DFT results

When the (110) facet of AlCu2Ni (space group F-43m) (thickness t = 10.1 Å) is calculated with SevenNet-0 (machine-learned potential), the surface energy per unit area is 1.37 J/m^2.

When the (010) facet of CaHfRb2Se4 (space group C2/m) (thickness t = 10.1 Å) is calculated with DFT-PBEsol, the surface energy per unit area is 0.45 J/m^2.

When the (11-20) facet of ordered SnSe0.2Te0.8 (space group R-3m) (thickness t = 4.4 Å) is calculated with DFT-PBEsol, the surface energy per unit area is 0.27 J/m^2.

We ran PET-OMat-S (machine-learned potential) on the (100) facet of Ge2Si4W3 (space group C2/m) (thickness t = 4.0 Å) and found that its surface energy per unit area is 1.91 J/m^2.

When the (001) facet of rock-salt CZr (space group Fm-3m) (thickness t = 9.4 Å) is calculated with DFT-PBE, the surface energy per unit area is 1.61 J/m^2. Measurements on CZr (Fm-3m) find a mean surface energy of 0.9 J/m².

When the (110) facet of Al3FeNi3Zn (space group P4mm) (thickness t = 4.1 Å) is calculated with SevenNet-0 (machine-learned potential), the surface energy per unit area is 1.57 J/m^2.

When the (11-20) facet of ordered GaAs0.4Sb0.6 (space group R3m) (thickness t = 8.5 Å) is calculated with PET-OMAD-S (machine-learned potential), the surface energy per unit area is 0.51 J/m^2.

We ran DFT (LDA) on the (11-20) surface of Li2NbBiO6 (space group R-3) (10.5 Å film) (remark: doubtful: it includes the strain energy of another functional's geometry) and found that its surface energy per unit area is 1.28 J/m^2.

We ran DFT (LDA) on the (101) facet of tetragonal Si2W (thickness t = 14.8 Å) (remark: doubtful: it includes the strain energy of another functional's geometry) and found that its surface energy per unit area is 2.49 J/m^2.

We ran DFT (LDA) on the (11-20) facet of AlB2-type B2V (space group P6/mmm) (thickness t = 7.5 Å) (remark: doubtful: it includes the strain energy of another functional's geometry) and found that its surface energy per unit area is 3.79 J/m^2.

We ran DFT-PBE on the (001) facet of Fe3Ni4 (space group C2/m) (thickness t = 17.4 Å) and found that its surface energy per unit area is 2.11 J/m^2.

We ran MACE-MPA-0 (machine-learned potential) on the (010) surface of SnGeN2 (space group Ima2) (7.7 Å film) and found that its surface energy per unit area is 0.72 J/m^2.

When the (001) facet of Co3Cu2 (space group Immm) (thickness t = 6.1 Å) is calculated with SevenNet-l3i5 (machine-learned potential), the surface energy per unit area is 3.24 J/m^2.

When the (001) facet of fcc In (thickness t = 21.1 Å) is calculated with DFT-PBEsol, the surface energy per unit area is 0.48 J/m^2. Experimentally, In (I4/mmm) has a mean surface energy of 0.63 J/m² (generally measured just below the melting point).

When the (010) surface of ScInAlN3 (space group Imm2) (8.9 Å film) is calculated with DFT-PBE (remark: doubtful: it includes the strain energy of another functional's geometry), the surface energy per unit area is 0.76 J/m^2.

We ran PET-OMat-S (machine-learned potential) on the (110) facet of GeSSeSn (space group Pmc2_1) (thickness t = 5.8 Å) and found that its surface energy per unit area is 0.08 J/m^2.

We ran LDA+U on the (11-20) facet of 2H-CuInO2 (space group P6_3/mmc) (thickness t = 8.4 Å) (remark: doubtful: it includes the strain energy of another functional's geometry) and found that its surface energy per unit area is 1.26 J/m^2.

When the (100) facet of Mg2N4SiSn (space group I-4) (thickness t = 11.8 Å) is calculated with DFT (LDA) (remark: doubtful: it includes the strain energy of another functional's geometry), the surface energy per unit area is 3.10 J/m^2.

When the (10-10) facet of HfO4Si (space group P6_3mc) (thickness t = 5.1 Å) is calculated with DFT-PBE, the surface energy per unit area is 0.43 J/m^2.

When the (001) facet of Ag2Mg (space group Cmcm) (thickness t = 4.8 Å) is calculated with EAM (force field), the surface energy per unit area is 0.72 J/m^2.

When the (010) facet of ordered GeS0.4Te0.6 (space group Cm) (thickness t = 8.0 Å) is calculated with DFT-PBEsol, the surface energy per unit area is 0.32 J/m^2.

We ran EAM (force field) on the (100) surface of NiCu5 (space group C2/m) (6.1 Å film) and found that its surface energy per unit area is 1.46 J/m^2.

We ran PET-OMAD-S (machine-learned potential) on the (110) surface of Ta2Nb4C3 (space group C2/m) (5.9 Å film) and found that its surface energy per unit area is 2.98 J/m^2.

When the (0001) facet of 4H-Ag (space group P6_3/mmc) (thickness t = 16.9 Å) is calculated with MEAM (force field), the surface energy per unit area is 0.83 J/m^2. When Ag (Fm-3m) is measured, the mean surface energy is 1.14 J/m².